First-principles data

Compound & Symmetry & System & Functional & Closest chromium–gallium distance, charge state +2 [Å] & Closest chromium–arsenic distance, charge state +1 [Å] \\
\hline
zinc-blende GaAs & F-43m & interstitial Cr (Cr$_{i}$) & DD-RSH-CAM & 2.66 & 2.55 \\